r2SCAN run on Yb2AmTaO6 in P21/c finished: mean atoms-in-molecules (AIM) charge on Yb = 1.78 e, mean atoms-in-molecules (AIM) charge on Am = 1.78 e, mean atoms-in-molecules (AIM) charge on Ta = 2.95 e, mean atoms-in-molecules (AIM) charge on O = -1.38 e
r2SCAN run on Co₆HfSc₅ in No. 65 finished: mean atoms-in-molecules (AIM) charge on Sc = 1.44 e, mean atoms-in-molecules (AIM) charge on Hf = 1.28 e, mean atoms-in-molecules (AIM) charge on Co = -1.41 e